DFT results

1. acetic acid adsorbed on bare tetragonal W2N(001), of the β-Mo2N type, coverage 0.68 per nm², intact: r²SCAN+rVV10 (remark: the surface is metastable, as it has a lower form; at best metastable, as a reacted form is lower in r2SCAN+rVV10) min. d(C–W), adsorbate C to surface W 2.25 angstrom, min. d(O–W), adsorbate O to surface W 2.00 angstrom, maximum adsorption-induced C–O bond length change 0.219 angstrom, largest adsorption-induced change in C-C bond length 0.010 angstrom, maximum adsorption-induced C–H bond length change 0.007 angstrom